Calculated properties

Compound	Symmetry	System	Method	DOS within ~0.4 eV of E_F [states/eV per atom]
barium scandium phosphide Ba2ScP2	C2/c, #15	neutral N interstitial (N_i), supercell size: 30 atoms	GGA-PBEsol	0.554